## Cs2HfCl6 [Fm-3m], (110) surface plane, thickness t = 10.9 Å
DFT (PBEsol) results
ionization energy: 7.1 eV

## NaLiAl2O4 [C2/m], (010) surface, 7.1 Å film
HSE06@PBE results
ionization energy: 6.6 eV

## GaBN2 [P3m1], (11-20) surface, 7.2 Å film
DFT (PBEsol) results
ionization energy: 5.3 eV

## antifluorite Mg2Sn [Fm-3m], (111) surface, 7.8 Å film
PBE+D3(BJ) results
remark: doubtful: the cell isn't fully relaxed
ionization energy: 3.6 eV

## Ga3AlN4 [Cm], (010) surface, 4.8 Å film
DFT (PBE) results
ionization energy: 5.5 eV

## zinc-blende CdS [F-43m], (110) surface, 6.3 Å film
rSCAN results
ionization energy: 6.2 eV
observed: CdS (phase not stated): ionisation energy 6.7 eV (single crystal, (110) face, 1x1 surface)

## m-HfO2, (001) surface plane, thickness t = 7.8 Å
HSEsol results
remark: doubtful: the cells may differ in a second way, such as a distortion that only some of them made, so their differences needn't come from the stated change
ionization energy: 8.4 eV

## BiVO4 [P4/nbm], (100) surface plane, thickness t = 5.6 Å
r2SCAN+rVV10 results
ionization energy: 7.8 eV

## MgCdZn3Se5 [Imm2], (100) surface plane, thickness t = 4.1 Å
DFT (PBEsol) results
ionization energy: 5.7 eV

## Cd2Zn3S4Se [R3m], (11-20) surface plane, thickness t = 6.0 Å
DFT-LDA results
ionization energy: 6.3 eV

## orthorhombic tridymite (SiO2) [C2221], (110) surface, 13.1 Å film
DFT (PBE) results
ionization energy: 6.5 eV
observed: SiO2 (amorphous): ionisation energy 9.4 eV

## SnZnTe2 [R3m], sheet, 1 layer
TPSS results
remark: doubtful
ionization energy: 4.8 eV